compound & space group & method & result \\
\hline
TaNb$_{12}$Pd$_{3}$ & Pmmm, orthorhombic & DFT (r2SCAN) & 5d-projected local density of states at the Fermi level per eV per tantalum atom 0.85; 4d-projected local density of states at the Fermi level per eV per niobium atom 1.09; 4d-projected local density of states at the Fermi level per eV per palladium atom 0.44 \\
LaRh$_{2}$AsP & P4/nmm, tetragonal & DFT (r2SCAN) & 5d-projected local density of states at the Fermi level per eV per lanthanum atom 0.55; 4f-projected local density of states at the Fermi level per eV per lanthanum atom 0.11; 4d-projected local density of states at the Fermi level per eV per rhodium atom 0.59; 4s-projected local density of states at the Fermi level per eV per arsenic atom 0.064; 4p-projected local density of states at the Fermi level per eV per arsenic atom 0.25; 3p-projected local density of states at the Fermi level per eV per phosphorus atom 0.44 \\